When HF with added CF₃CO₂H (15000 Pa, 270 °C) is calculated with B3LYP-D3(BJ) saddle energies with OrbMol vibrations in Eyring rates (remark: the pressure is the additive's, beside 1,000 Pa of HF), the proportion of the nitride etch rate attributable to the co-reactant is 0.96 and the log10 of the selectivity ratio in favor of nitride is 4.01.